Simulation summary

r2SCAN predicts that AlZnON (#26) has a rms displacement along one axis (N, 0 K) of 5.0 pm, a rms displacement along one axis (N, 300 K) of 6.7 pm, a rms displacement along one axis (O, 0 K) of 5.1 pm, a rms displacement along one axis (O, 300 K) of 6.9 pm, a rms displacement along one axis (Al, 0 K) of 4.2 pm and a rms displacement along one axis (Al, 300 K) of 6.1 pm.
r2SCAN predicts that Ga2Cu2Te3Se (#5) has a rms displacement along one axis (Cu, 0 K) of 5.1 pm, a rms displacement along one axis (Cu, 300 K) of 12.3 pm, a rms displacement along one axis (Ga, 0 K) of 4.5 pm, a rms displacement along one axis (Ga, 300 K) of 10.3 pm, a rms displacement along one axis (Se, 0 K) of 4.2 pm and a rms displacement along one axis (Se, 300 K) of 9.7 pm.
r2SCAN gives Ag2CdSnS4 (Pmn21) a rms displacement along one axis (S, 0 K) of 5.6 pm, a rms displacement along one axis (S, 300 K) of 13.9 pm, a rms displacement along one axis (Ag, 0 K) of 5.8 pm, a rms displacement along one axis (Ag, 300 K) of 19.6 pm, a rms displacement along one axis (Cd, 0 K) of 4.9 pm and a rms displacement along one axis (Cd, 300 K) of 15.1 pm.
r2SCAN predicts that CdMgTe2 (#31) has a rms displacement along one axis (Mg, 0 K) of 6.4 pm, a rms displacement along one axis (Mg, 300 K) of 14.7 pm, a rms displacement along one axis (Cd, 0 K) of 4.9 pm, a rms displacement along one axis (Cd, 300 K) of 15.8 pm, a rms displacement along one axis (Te, 0 K) of 4.4 pm and a rms displacement along one axis (Te, 300 K) of 13.6 pm.
r2SCAN predicts that ZnCu2SiTe2S2 (#5) has a rms displacement along one axis (Zn, 0 K) of 4.9 pm, a rms displacement along one axis (Zn, 300 K) of 11.3 pm, a rms displacement along one axis (Te, 0 K) of 3.8 pm and a rms displacement along one axis (Te, 300 K) of 9.3 pm.
r2SCAN gives MgSO4 (#63) a rms displacement along one axis (O, 0 K) of 5.7 pm, a rms displacement along one axis (O, 300 K) of 8.6 pm, a rms displacement along one axis (Mg, 0 K) of 5.3 pm, a rms displacement along one axis (Mg, 300 K) of 8.1 pm, a rms displacement along one axis (S, 0 K) of 3.9 pm and a rms displacement along one axis (S, 300 K) of 6.6 pm.
r2SCAN predicts that CeHf3O8 (P1) has a rms displacement along one axis (O, 0 K) of 5.4 pm, a rms displacement along one axis (O, 300 K) of 7.4 pm, a rms displacement along one axis (Ce, 0 K) of 2.9 pm, a rms displacement along one axis (Ce, 300 K) of 5.8 pm, a rms displacement along one axis (Hf, 0 K) of 2.7 pm and a rms displacement along one axis (Hf, 300 K) of 5.5 pm.
r2SCAN predicts that stannite Cu2HgGeS4 (I-42m) has a rms displacement along one axis (S, 0 K) of 5.0 pm, a rms displacement along one axis (S, 300 K) of 9.9 pm, a rms displacement along one axis (Cu, 0 K) of 5.4 pm, a rms displacement along one axis (Cu, 300 K) of 13.0 pm, a rms displacement along one axis (Ge, 0 K) of 4.1 pm and a rms displacement along one axis (Ge, 300 K) of 8.8 pm.